Calculated properties

Compound & Symmetry & Theory & Remark & Result \\
\hline
orthorhombic Ti$_{2}$AlSi$_{2}$ & Pmmn & r²SCAN & - & rigidity modulus 90 GPa; elastic modulus 221 GPa \\
a-ZrO$_{2}$/AlCa interface & - & r²SCAN & a learned potential made the glass; this method failed a lab check: effective work function on HfO₂ & eWF 3.56 eV \\
hexagonal Ta$_{4}$Ni$_{3}$Si$_{2}$ & P$\bar{6}$2m & r²SCAN & - & volume per atom 14 Å3/atom \\
Cm AlGa$_{3}$N$_{4}$(010) [wurtzite (11-20)]/I$\bar{4}$2d AgGaS$_{2}$(103) & - & r2SCAN+rVV10 & - & work of separation per unit area 1.16 J m-2; shortest film–substrate distance 1.93 Å; interface dipole Δ -0.983 eV \\
Fm-3m Pt(100) on Pnma PbCl2(001), fit 3 & - & r2SCAN+rVV10 with HSE06 band edges & this method failed a lab check: a barrier's change between two metals on one substrate & n-type Schottky barrier 1.59 eV; p-type Schottky barrier 2.67 eV \\
a-SiO$_{2}$/FePt interface & - & r2SCAN with HSE06 band edges & a learned potential made the glass; doubtful & p-type Schottky barrier 4.37 eV \\
Ba on amorphous ZrO2 & - & r²SCAN & a learned potential made the glass; this method failed a lab check: effective work function on HfO₂ & eWF 3.59 eV \\
Pm$\bar{3}$m ZrRu(110)/Fm$\bar{3}$m CaO(100) & - & r2SCAN+rVV10 with HSE06 band edges & this method failed a lab check: a barrier's change between two metals on one substrate & n-type Schottky barrier 1.45 eV; p-type Schottky barrier 3.87 eV \\
P4/mbm Mo3B2(100) on P4/nmm NaMgAs(001) & - & r2SCAN+rVV10 with HSE06 band edges & this method failed a lab check: a barrier's change between two metals on one substrate & n-type Schottky barrier 0.134 eV; p-type Schottky barrier 1.62 eV \\
Im$\bar{3}$m Nb(100)/P4/nmm BaHCl(001) & - & r2SCAN+rVV10 with HSE06 band edges & this method failed a lab check: a barrier's change between two metals on one substrate & n-type Schottky barrier 0.748 eV; p-type Schottky barrier 3.69 eV \\
Fm$\bar{3}$m KF(100)/P4/nmm Ba$_{2}$OTe(001) & - & r2SCAN+rVV10 & - & work of separation per unit area 0.378 J m-2; shortest film–substrate distance 2.75 Å; interface dipole Δ -1.21 eV \\
Fm$\bar{3}$m ZrN(100)/I4$_{1}$md NbAs(101), lattice match 2 & - & r2SCAN+rVV10 & - & work of separation per unit area 2.07 J m-2; shortest film–substrate distance 2.39 Å; work function difference (ZrN minus NbAs) -2.29 eV \\
Fm$\bar{3}$m ThO$_{2}$(111) covered by P6$_{3}$mc InN(10$\bar{1}$0) & - & r2SCAN+rVV10 with HSE06 band edges & - & E$_{v}$(InN) - E$_{v}$(ThO$_{2}$) 1.78 eV; E$_{c}$(InN) - E$_{c}$(ThO$_{2}$) -3.57 eV \\
F-43m ZnSe(111)B on R3m Sb2TeSe2(0001), fit 2 & - & r2SCAN+rVV10 & - & work of separation per unit area 0.430 J m-2; shortest film–substrate distance 2.61 Å \\
1T-TaSe$_{2}$/1L MoTe$_{2}$ & - & r2SCAN+rVV10 & - & work per unit area to rigidly separate the interface 0.352 J m-2; interlayer spacing at the contact 3.38 Å; contact work function 4.84 eV \\
MgS/MgSe$_{0.75}$S$_{0.25}$ interface on GaAs(001) & - & HSE06 + spin-orbit coupling & - & E$_{c}$(MgSe0.75S0.25) - E$_{c}$(MgS) -0.125 eV; calculated E$_{g}$(MgS) 4.53 eV; calculated E$_{g}$(MgSe0.75S0.25) 3.57 eV \\